DFT results

Rb3KCa2Pb2 in Pm was studied in r2SCAN meta-GGA, where its shortest Rb nearest-neighbour distance equals 3.937 angstrom and its distance from Rb to its farthest first-shell neighbor equals 4.783 angstrom.
RbKMoCl4Br2 in C2 was studied in r2SCAN meta-GGA, where its shortest Rb nearest-neighbour distance equals 3.503 angstrom and its distance from Rb to its farthest first-shell neighbor equals 3.749 angstrom.
RbLiCuAs in P21/m was studied in HSE06 hybrid DFT, where its shortest Rb nearest-neighbour distance equals 3.431 angstrom and its distance from Rb to its farthest first-shell neighbor equals 4.298 angstrom.